Computed values

Q: What does r2SCAN+rVV10 give for Li2CuIBr2 (No. 36)?
A: The calculated lowest direct bandgap including spin-orbit interaction is 2.87 eV.

Task: estimate the r2SCAN meta-GGA result for the magnesium tin silicide Mg4SnSi (No. 123).
Answer: calculated lowest direct bandgap including spin-orbit interaction 0.22 eV

Q: What does r2SCAN meta-GGA give for the silver tin phosphide Ag3Sn5P6 (No. 217)?
A: The calculated lowest direct bandgap including spin-orbit interaction is 0.81 eV.

Q: What does r2SCAN+rVV10 give for the thallium indium bromide Tl3InBr6 (No. 84)?
A: The calculated lowest direct bandgap including spin-orbit interaction is 2.44 eV.

Task: estimate the r2SCAN meta-GGA result for BaSbF7 (No. 14).
Answer: calculated lowest direct bandgap including spin-orbit interaction 3.82 eV

Task: estimate the r2SCAN meta-GGA result for lithium hexafluorotantalate (LiTaF6) (No. 225).
Answer: calculated lowest direct bandgap including spin-orbit interaction 6.79 eV

Q: What does r2SCAN meta-GGA give for TaSb3O8 (Pc)?
A: The calculated lowest direct bandgap including spin-orbit interaction is 3.09 eV.

Q: What does r2SCAN+rVV10 give for the silver tin chloride Ag2SnCl6 (No. 148)?
A: The calculated lowest direct bandgap including spin-orbit interaction is 2.23 eV.

Task: estimate the r2SCAN+rVV10 result for the thallium silver thorium bromide TlAgThBr6 (No. 163).
Answer: calculated lowest direct bandgap including spin-orbit interaction 3.11 eV

Task: estimate the r2SCAN+rVV10 result for the potassium gallium aluminum iodide KGaAl2I8 (No. 147).
Answer: calculated lowest direct bandgap including spin-orbit interaction 3.10 eV

Q: What does r2SCAN+rVV10 give for Pb3HgI6Br2 (C2/m)?
A: The calculated lowest direct bandgap including spin-orbit interaction is 1.55 eV.

Task: estimate the r2SCAN meta-GGA result for the Ti-Ir-Cu-Sn compound TiIrCuSn (No. 216).
Answer: calculated lowest direct bandgap including spin-orbit interaction 0.98 eV